First-principles data

1. RaCu2SnTe4 (space group P3_121), temperature: 600, bands: hse06, carriers: electrons, doping: 19: derived from AMSET without the carriers' screening of phonons (r²SCAN's bands fitted to HSE06's, with spin-orbit coupling), and from the phonons' Boltzmann equation (r²SCAN+rVV10) peak n-type ZT at 600 K with the lattice thermal conductivity scaled from 300 K 1.02